{"formula": "MoOCl4 on Mo(110) with 7.1 preadsorbed CH3 per nm²", "case": "simulation cell of 1.12 nm² in the surface plane", "xc": "optB88-vdW//rev-vdW-DF2", "remark": "the same calculation in rev-vdW-DF2 missed its lab check on clean surfaces; the layer rearranges into a higher form than its reference, and a lower one may exist; an adsorbed state may be short-lived; it may split as it lands", "coverage-induced change in adsorption energy from the clean surface (positive if weaker) [eV]": 3.01}
{"formula": "HCOOH/Ru(0001) with 1.3 EtCp nm⁻² preadsorbed", "case": "simulation cell of 1.59 nm² in the surface plane", "xc": "RPBE//rev-vdW-DF2", "remark": "the same calculation in rev-vdW-DF2 missed its lab check on clean surfaces; the clean surface's cell may differ in width", "coverage-induced change in adsorption energy from the clean surface (positive if weaker) [eV]": 0.18}
{"formula": "CO2* on F-precovered Rh(111), 11.9 F nm⁻²", "case": "simulation cell of 1.01 nm² in the surface plane", "xc": "optB88-vdW//rev-vdW-DF2", "remark": "the same calculation in rev-vdW-DF2 missed its lab check on clean surfaces; it binds differently on the clean surface", "coverage-induced change in adsorption energy from the clean surface (positive if weaker) [eV]": -0.22}